Computed values

When an N atom (bonded to 2 C and Al, and to Ir of the surface; one of 2 alike) of intact adsorbed Al(NMe2)3 on bare Ir(111) (coverage 0.98 per nm²) is calculated with r2SCAN+rVV10, the N-C bond distance is 1.47 angstrom, the N-Al bond distance is 1.93 angstrom, the nitrogen–iridium bond distance to the surface is 2.17 angstrom and the vertical distance above the highest heavy atom of the adsorbate-free surface is 2.3 angstrom. We ran r2SCAN+rVV10 on an N atom (bonded to 2 C and Al) of intact adsorbed Al(NMe2)3 on amorphous HfO₂ with 6.7 OH groups/nm² (surface concentration Γ = 0.84 nm⁻²) (remark: one small patch, and a learned potential made the glass; at best metastable, as a reacted form is lower) and found that its N-C bond distance is 1.44 angstrom, its N-Al bond distance is 1.81 angstrom and its vertical distance above the highest heavy atom of the adsorbate-free surface is 2.2 angstrom. We ran r2SCAN+rVV10 on an N atom (bonded to 2 C, and to Pt of the surface) of intact adsorbed pyridine on bare Pt(111) slab (surface concentration Γ = 0.94 nm⁻²) and found that its N-C bond distance is 1.39 angstrom, its nitrogen–platinum bond distance to the surface is 2.13 angstrom and its vertical distance above the highest heavy atom of the adsorbate-free surface is 2.1 angstrom.